First-principles data

InAl3P4 (P-43m), Mg on In's site, an ordered alloy
functional: DD-RSH-CAM
remark: this charge state isn't settled
dNN(Mg–P) at q = 0: 2.47 Å
displacement of Mg from the lattice site in charge state 0: 0.02 Å
dNN(Mg–P) at q = -1: 2.49 Å
displacement of Mg from the lattice site in charge state -1: 0.00 Å